{"formula": "diamond cubic Si", "case": "Ar interstitial defect, neutral charge state, defect density 1×10²⁰ cm⁻³", "xc": "r2SCAN + T-matrix and Boltzmann transport", "remark": "this method missed its lab check", "lattice thermal conductivity at 300 K (with only the defect's force-constant change, as if it had no mass) [W/(m K)]": 107}
{"formula": "OH-terminated amorphous SiO₂ (4.1 OH nm⁻²)", "case": "reaction O-H* + HfCp(NMe2)3 → O-Hf(C5H5)(NMe2)2* + HNMe2 (HfCp(NMe2)3 = (cyclopentadienyl)tris(dimethylamido)hafnium) at a full inhibitor layer of benzotriazole (bound by benzotriazole + OH* → C6H4N3* + H2O; 2.1 per nm²), less one molecule per cell,, in-plane cell area 1.45 nm²", "xc": "optB88-vdW//r2SCAN+rVV10", "remark": "not checked against measurements; one patch of a glass that a learned potential made; the reference layer relaxed to a lower form; the slab has a lower form", "reaction energy (from the separated reactants to the adsorbed products) [eV]": -1.89, "reaction energy (from the separated reactants to the separated products) [eV]": -1.55}